DFT results

Cs2NbBr6 [C2/m] by r²SCAN → average Cs-site bond length (5 nearest neighbors) 3.837 Å